## model SiOCH: methylated a-SiO$_{2}$, 2.8 Si-CH$_{3}$ nm⁻², 1.4 OH nm⁻², reaction O-H* + BuCCH → O-(BuCCH·H)* (BuCCH = 1-hexyne), surface cell area 1.45 nm²
ωB97M-V//r2SCAN+rVV10 results
remark: not checked against measurements; one patch of a glass that a learned potential made; the slab may have a lower form
reaction energy with the products still adsorbed, referenced to the separated reactants: -1.77 eV

## amidine formation on Ru(0001) via Me-amd(ad) + H$_{2}$O(ad) → HMe-amd(ad) + OH(ad), HMe-amd: N,N'-dimethylacetamidine, Me-amd: N,N'-dimethylacetamidinate
optB88-vdW//rev-vdW-DF2 results
remark: not checked against measurements
reaction energy at infinite separation of the adsorbed species: -0.14 eV